Computed values

Calculations on an O atom (bonded to 1 Ga and 2 Zn; 2.99 Å from the defect) at an O vacancy (charge +2; the missing O was bonded to 1 Ga and 2 Zn; nearest metals Zn at 2.4 Å, Ga at 2.4 Å, Zn at 3.0 Å, Zn at 3.2 Å and Zn at 3.5 Å) in amorphous Ga-Zn oxide (Ga:Zn = 1:2) with r²SCAN (remark: not checked against measurements; a learned potential made the glass; without the cell's charged background, about 0.2 eV higher per unit of positive charge; with the core hole its sign may differ) yield an initial-state O 1s core-level binding energy shift relative to the O average in the defect-free film of 0.50 eV and a ΔEB(O 1s, initial state) with respect to the same site in the defect-free cell of 0.70 eV.
Calculations on a parallel bilayer of H-WTe2 on SnS2 midway between AbC AbA and AbC BcB stacking (stacking written from the bottom layer up, anion sites capitalized, lattice mismatch fully accommodated by strain) with rev-vdW-DF2 (remark: not checked against measurements; rough, as the gap is nearly or fully closed) yield a dipole potential step (upper vacuum relative to lower vacuum) of 386.4 mV.
Calculations on Cr on the Si site in Si₂CN₄ [Aea2] (Δμ_Cr = -1.75 eV, Δμ_Si = -2.98 eV, relative to the elemental phases) with r²SCAN with HSE06 band edges (remark: the host itself is unstable; the chemical potentials are unsure; not checked against measurements) yield a formation energy (charge +2, Fermi level at VBM) of 0.30 eV, a formation energy (charge +1, Fermi level at VBM) of 0.44 eV, a formation energy (charge 0, Fermi level at VBM) of 1.57 eV, a formation energy (charge -1, Fermi level at VBM) of 4.54 eV, a formation energy (charge -2, Fermi level at VBM) of 9.12 eV and a formation energy with the Fermi level at midgap of 1.57 eV.
Calculations on an ordered monolayer of the thiol C18H38S (R-SH → RS* + ½ H2, R = octadecyl) on adsorbate-free Ti(0001) surface with BEEF-vdW on rev-vdW-DF2 geometries (remark: not checked against measurements; r2SCAN+rVV10's magnetism here may be an artefact; a small difference, which magnifies errors; at one density or more, without spin, though the layer may be magnetic) yield a reaction energy ΔEr per molecule inserted into the monolayer (from 3.85 to 4.49 molecules/nm², negative if downhill) of -3.7 eV and a reaction energy ΔEr per molecule inserted into the monolayer (from 4.49 to 5.39 molecules/nm², negative if downhill) of -2.2 eV.
With r²SCAN molecular dynamics, we obtain for one impact of a neutral 25 eV Ar atom on Si(111)-CH₃ with 100 % atop coverage of the top Si atoms (normal incidence, trajectory passing 1.03 Å from a H atom 2.3 Å above the top and 1.30 Å from a H atom 2.3 Å above the top, slab at 0 K, depth measured down from the host's highest atom, negative above it) (remark: one trajectory, not a mean) a shortest projectile–atom distance in the 1.2 fs snapshot of 2.96 Å, a shortest projectile–atom distance in the 7.1 fs snapshot of 2.37 Å, a shortest projectile–atom distance in the 13.1 fs snapshot of 1.90 Å, a shortest projectile–atom distance in the 19.4 fs snapshot of 1.70 Å, a shortest projectile–atom distance in the 26.2 fs snapshot of 1.67 Å and a shortest projectile–atom distance in the 33.6 fs snapshot of 2.05 Å.
With r²SCAN-D4//ωB97X-D3(BJ), we obtain for the reaction Cr(C₂H₄)(CO)₅(g) + e⁻ → Cr(C₂H₄)(CO)₄⁻(g) + CO(g) (remark: not checked against measurements) an Eth (thermochemical, 0 K) of -0.24 eV.
Calculations on Co on the In site in InAs (charge state -1, 3 unpaired electrons, free-carrier scattering neglected, defect concentration 1 × 10²⁰ cm⁻³) with HSE06 (partly with r²SCAN force constants) + T-matrix and Boltzmann transport (remark: the same calculation in r2SCAN missed its lab check on dopants that give free carriers; the defect's scattering is probably a little low; leaves out scattering by the defect's spin or reorientation) yield a phonon thermal conductivity at 300 K with mean free paths limited to 20 nm by boundary scattering of 3.07 W/m-K, a phonon thermal conductivity at 300 K with mean free paths limited to 100 nm by boundary scattering of 6.70 W/m-K and a phonon thermal conductivity at 300 K with mean free paths limited to 1000 nm by boundary scattering of 14.0 W/m-K.
With r²SCAN, we obtain for an O atom (neighbours Zn at 1.96 Å (which has 5 O), Zn at 2.00 Å (4 O), In at 2.10 Å (5 O), In at 2.35 Å (6 O)) in indium zinc oxide (amorphous, 1 In per 5 Zn) (non-defective cell, melt-quench realization 6) (remark: not checked against measurements; a learned potential made the glass) an initial-state O 1s core-level binding energy shift relative to the O average in the defect-free film of -0.21 eV.
With ωB97M-V//r²SCAN+rVV10, we obtain for the ligand transfer F* + BCl3 → Cl* + BFCl2, which hands Cl to a top Ca atom (originally bonded to 7 F) on (111) facet of CaF₂ (lateral cell area of 1.52 nm²) (remark: not checked against measurements) an energy of the lowest-energy bound state located relative to the separated reactants of -2.10 eV and a reaction energy from the most stable bound state found to the separated products of 1.29 eV.
Calculations on a P-substituted Si dangling-bond center (two C and one N back-bond neighbors) near the interface of nitrided SiO₂ with the (112̄0) face of 4H-SiC (0.7 Å from interface 1, 4H-SiC side) with TASK (remark: one site in one model; shallow levels aren't counted) yield a favoured charge state with the Fermi energy at the 4H-SiC VBM of 1 e and a q(EF = EC), 4H-SiC of 0.00 e.
Calculations on the gas-phase silylation Co(EtCp)2 + SiH4 → Co(EtCp)(SiH3) + EtCpH (EtCpH: 1-ethylcyclopentadiene) with PW6B95-D3(BJ)//ωB97X-D3(BJ) (remark: not checked against measurements; the saddle lies below the separated products; part of the path wasn't followed, so the barrier may be higher) yield an enthalpy of the doublet transition state relative to the separated reactants at 298 K of 131.7 kJ mol⁻¹.
With r²SCAN, we obtain for F-43m ZnSe with [Na_Zn] = 1.4×10²¹ cm⁻³ (6.25% of Zn sites) (periodic neutral impurities, r2SCAN lattice of the undoped host, spin-orbit coupling neglected) (remark: not checked against measurements) a dopant-induced VB edge shift (host-core reference) of 0.111 eV, a VBM spectral weight of 92 %, a proportion of the VBM wavefunction residing on Na of 0.2 %, an energy shift of the bottom of the conduction band on doping, with the cores of the host atoms lined up of 0.222 eV, a Bloch character retained by the conduction band edge of 93 % and an atom-projected weight of Na at the conduction band edge EC of 0.4 %.